DFT results

Calculations on C28H32CdO9 in C2 with r2SCAN+rVV10 yield an average volume of cadmium atoms by Bader partitioning of 16.5 Å3, an average volume of hydrogen atoms by Bader partitioning of 5.5 Å3, an average volume of carbon atoms by Bader partitioning of 9.6 Å3 and an average volume of oxygen atoms by Bader partitioning of 17.3 Å3.
Calculations on rhombohedral RbKI2 (rubidium potassium iodide) in #166 with r2SCAN+rVV10 yield an average volume of rubidium atoms by Bader partitioning of 30.5 Å3, an average volume of potassium atoms by Bader partitioning of 23.2 Å3 and an average volume of iodine atoms by Bader partitioning of 63.8 Å3.
With r2SCAN, we obtain for hexagonal Sc2(SO3)3 in #176 an average volume of scandium atoms by Bader partitioning of 8.6 Å3, an average volume of sulfur atoms by Bader partitioning of 14.8 Å3 and an average volume of oxygen atoms by Bader partitioning of 16.1 Å3.
Calculations on orthorhombic BaNi2P2 (barium nickel phosphide) in #70 with r2SCAN yield an average volume of barium atoms by Bader partitioning of 24.5 Å3, an average volume of nickel atoms by Bader partitioning of 13.0 Å3 and an average volume of phosphorus atoms by Bader partitioning of 19.9 Å3.